r2SCAN+rVV10 gives the band of the O-H stretch of OH bonded to Hf (the 2nd highest in wavenumber of 3 such; one mode per cell) at the reacting site before the step Hf-O-H* + InMe3 → Hf-O-InMe2* + CH4 (earlier: HfCl4 binds at O-H and loses Cl as HCl, then H2O replaces the grafted group's Cl with OH, releasing HCl (three times)) on α-cristobalite SiO2(101) with 4.9 single silanols per nm² (1.6 nm² cell) (remark: such values missed their lab check in r2SCAN+rVV10) a harmonic vibrational wavenumber ν̃ of 3852 cm-1, a Morse-estimated fundamental ν_01 of 3667 cm-1 and a harmonic wavenumber with deuterium substituted for hydrogen of 2806 cm-1.